ZrSnTe (P4/nmm, tetragonal) by rSCAN (remark: doubtful: it includes the strain energy of another functional's geometry) -> E_form -0.78 eV atom⁻¹
Lu₂Zr₂O₇ pyrochlore by PBEsol -> volume 12.6 Å³ per atom
PtNi2Ga3 (P4/mmm) by PBEsol -> incompressibility 177 GPa
TiPtHg (P4/nmm, tetragonal) by r2SCAN (remark: without LO-TO splitting) -> highest Γ-point phonon frequency 257 1/cm
LaSH (P-6m2) by r2SCAN -> crystallographic density Dx 5.173 g cm⁻³, average nearest-neighbor distance 2.560 angstrom, lattice parameter a 4.012 angstrom, unit-cell edge length c 3.960 angstrom, avg. NN distance at the La site (3 neighbors) 2.316 angstrom
Nb2GaAl3 (R-3m) by HSE06 -> lowest q = 0 optical phonon frequency ν_opt (minus sign if imaginary) 92.85 1/cm
Cd2Sn2S3Se (Cm) by PBEsol -> lowest q = 0 optical phonon frequency ν_opt (minus sign if imaginary) 56.99 1/cm
TiTaIr₂ (Pm, monoclinic) by LDA -> calculated electronic band gap 0.00 eV